First-principles data

Q: What does r²SCAN give for a (101) slab of tetragonal Sc2PdCu2 in #127 (12.3 Å film)?
A: The mean distance to the nearest neighbour is 2.513 Å, the distance between the film's outermost nuclei is 11.55 Å and the shortest distance between two atoms is 2.298 Å.

Task: estimate the r²SCAN result for a (111) slab of cubic Sc6In2N in #225 (15.4 Å film).
Answer: mean distance to the nearest neighbour 2.414 Å, distance between the film's outermost nuclei 13.05 Å and shortest distance between two atoms 2.179 Å

Q: What does HSE06 give for a (10-10) slab of trigonal NaTl2CrCl6 in #164 (11.9 Å film)?
A: The mean distance to the nearest neighbour is 2.553 Å, the distance between the film's outermost nuclei is 10.01 Å and the shortest distance between two atoms is 2.334 Å.

Q: What does GGA-PBEsol give for a thin (0001)-oriented layer of Fe (iron) (about 8 Å thick, with Ni for the outermost Fe) (remark: doubtful)?
A: The mean distance to the nearest neighbour is 2.425 Å.